DFT results

- an O vacancy in amorphous In-Ga oxide (In:Ga = 3:1), 25 sampled sites that can trap electrons, Fermi level at the conduction band minimum: HSE06 (relaxed in HSE06) (remark: a learned potential made the glass; not checked against measurements) fraction of sites for which q = 0 is the stable charge state 12 %
- oxygen vacancy in amorphous In–Hf–Zn–O (In:Hf:Zn = 3:1:2), 23 sampled sites that can trap electrons, Fermi level at the conduction band minimum: HISS (remark: a learned potential made the glass; not checked against measurements) fraction of sites for which q = 0 is the stable charge state 57 %, fraction of sites for which q = +2 is the stable charge state 43 %